crystal & case & functional & remark & result \\
\hline
clean Cu(111) surface & reaction C6H9* + H2O → hexyne + OH* at a full inhibitor layer of 3-hexyne (bound by hexyne → C6H9* + ½ H2; 2.7 per nm²), surface cell area 1.48 nm², p = 10 Pa & transition-state theory on rev-vdW-DF2//r2SCAN+rVV10 & r2SCAN+rVV10 missed its lab check on layers' densities and losses; a higher saddle may lie on the way & E$_{a}$(from adsorbed state, 250 °C) in the Arrhenius rate law 0.50 eV; log10 of the first-order rate constant for reaction of the adsorbed species, in s⁻¹, at 250 °C 5.8; log10(k$_{rev}$/s⁻¹) at 250 °C 4.2; lg of the reactive collision probability at the surface at 250 °C -6.8 \\
a-Si$_{3}$N$_{4}$ surface bearing 4.3 NH$_{2}$ groups and 4.3 NH groups per nm² & reaction [C6H5S]* + HfCp(NMe2)3 → NMe2* + [C6H5S]Hf(C5H5)(NMe2)2 (HfCp(NMe2)3 = (cyclopentadienyl)tris(dimethylamido)hafnium) at a full inhibitor layer of benzenethiol (bound by PhSH + NH2* → C6H5S* + NH3; 3.4 per nm²), surface cell area 1.16 nm², p = 10 Pa & transition-state theory on rev-vdW-DF2//r2SCAN+rVV10 & not checked against measurements; from a constrained structure, not a true saddle; its edge-sharing tetrahedra may be unusually reactive; one patch of a glass that a learned potential made; the slab has a lower form; with estimated vibrations & E$_{a}$(from adsorbed state, 250 °C) in the Arrhenius rate law 5.70 eV; log10 of the first-order rate constant for reaction of the adsorbed species, in s⁻¹, at 250 °C -43.9; lg of the reactive collision probability at the surface at 250 °C -57.7 \\
amorphous HfO$_{2}$ film surface with an areal OH density of 6.7/nm² & reaction O-H* + HfCpCl3 → O-HfCl3* + CpH (HfCpCl3 = trichloro(cyclopentadienyl)hafnium) at a full inhibitor layer of bis(dimethylamino)dimethylsilane (bound by SiMe2(NMe2)2 + H* → SiC4H12N* + C2H7N; 1.7 per nm²), less one molecule per cell,, surface cell area 1.19 nm², p = 10 Pa & transition-state theory on ωB97M-V//r2SCAN+rVV10 & not checked against measurements; a higher saddle may lie on the way; an unconfirmed saddle; one patch of a glass that a learned potential made; other bonds change too; with estimated vibrations & E$_{a}$(from adsorbed state, 250 °C) in the Arrhenius rate law 0.38 eV; log10 of the first-order rate constant for reaction of the adsorbed species, in s⁻¹, at 250 °C 9.4; lg of the reactive collision probability at the surface at 250 °C 0.0 \\
SiOCH, modeled as methylated amorphous SiO$_{2}$ with 2.8 Si-CH$_{3}$ and 1.4 OH per nm² & reaction O-H* + HBpin → O-B(pin)* + H2 (HBpin = pinacolborane), surface cell area 1.45 nm², p = 10 Pa & transition-state theory on ωB97M-V//r2SCAN+rVV10 & r2SCAN+rVV10 missed its lab check on sticking probabilities; one patch of a glass that a learned potential made; the slab may have a lower form & E$_{a}$(from adsorbed state, 250 °C) in the Arrhenius rate law 1.73 eV; log10 of the first-order rate constant for reaction of the adsorbed species, in s⁻¹, at 250 °C -4.3; log10(k$_{rev}$/s⁻¹) at 250 °C -13.1; lg of the reactive collision probability at the surface at 250 °C -14.7 \\